Computed values

r2SCAN+rVV10 gives C₁₂H₄B₂Br₂Cl₄ [C2/c, monoclinic] an effective hole mass parallel to b of 4.4 m₀.

r2SCAN meta-GGA predicts that Ba₂ZnN₂ [I4/mmm, tetragonal] has a valence-band hole effective mass within the ab plane of 0.73 m₀ and a m_h* along c of 2.7 m₀.